Calculated properties

According to r2SCAN+rVV10, LiSrP (lithium strontium phosphide) in P63/mmc, no. 194 has a net magnetic moment μ of 0.00 μB per atom. According to r2SCAN, Ni4As3SeS4 in R3, no. 146 (remark: the magnetic order is undecided) has a net magnetic moment μ of 0.08 μB per atom. According to r2SCAN, ZrNiP2 (zirconium nickel phosphide) in P4/nmm, no. 129 has a net magnetic moment μ of 0.00 μB per atom. According to r2SCAN+U, SnV6O12 in R-3 (remark: the magnetic order is undecided) has a net magnetic moment μ of 0.53 μB per atom. According to r2SCAN, ZrNiGe in Pnma has a net magnetic moment μ of 0.00 μB per atom. According to r2SCAN+rVV10, RbNaPbO3 (rubidium sodium lead oxide) in C2/c, no. 15 has a net magnetic moment μ of 0.00 μB per atom. At the r2SCAN+U level, ZrFeSbO6 in P42nm, no. 102 shows a net magnetic moment μ of 0.00 μB per atom. At the r2SCAN+rVV10 level, Na2Te in Fm-3m shows a net magnetic moment μ of 0.00 μB per atom. According to r2SCAN+rVV10, Cd5Te4Se in I-4, no. 82 has a net magnetic moment μ of 0.00 μB per atom. According to r2SCAN+U, Li4Ni3Mn3W2O16 in Cm has a net magnetic moment μ of 0.04 μB per atom. According to r2SCAN, Co4GaGe3 in R3 has a net magnetic moment μ of 0.38 μB per atom. At the r2SCAN level, CrNiAs2 in P-3m1 shows a net magnetic moment μ of 0.00 μB per atom. According to r2SCAN, YMn8Ga4 intermetallic in I-4m2, no. 119 (remark: the magnetic order is undecided) has a net magnetic moment μ of 0.00 μB per atom. According to r2SCAN, Zr5Pt3 intermetallic in P63/mcm, no. 193 has a net magnetic moment μ of 0.00 μB per atom. According to r2SCAN, ZrMoN2 (zirconium molybdenum nitride) in P4/mmm, no. 123 has a net magnetic moment μ of 0.00 μB per atom. At the r2SCAN+U level, β-nickel(II) pyrophosphate shows a net magnetic moment μ of 0.00 μB per atom. According to r2SCAN, millerite (nickel monosulfide) in R3m, no. 160 has a net magnetic moment μ of 0.00 μB per atom. At the PBEsol level, half-Heusler yttrium platinum antimonide shows a net magnetic moment μ of 0.00 μB per atom. At the r2SCAN level, Sc2SCl2 in C2/m, no. 12 shows a net magnetic moment μ of 0.00 μB per atom. At the HSE06 level, NbV3O8 in Cm shows a net magnetic moment μ of 0.00 μB per atom. According to r2SCAN, CuBa2GeSi2 in Fmmm, no. 69 has a net magnetic moment μ of 0.00 μB per atom. According to r2SCAN0, NaRaP3O9·3H2O in P-1 has a net magnetic moment μ of 0.00 μB per atom. According to r2SCAN, LaCu4Si3 (lanthanum copper silicide) in P4/mmm, no. 123 has a net magnetic moment μ of 0.00 μB per atom. At the r2SCAN level, V2MoRu intermetallic in Fm-3m, no. 225 shows a net magnetic moment μ of 0.00 μB per atom.